- trigonal CrHfAs2 (chromium hafnium arsenide) (No. 164), (0001) in-plane biaxial strain of +2%, no out-of-plane cell relaxation: HSEsol electronic DOS in a window of about ±0.4 eV centered on the Fermi energy 0.348 states/eV per atom, maximum local spin moment 3.387 μB, strain-induced change in total energy 10.94 meV/atom, average in-plane stress (tensile positive) 4.650 GPa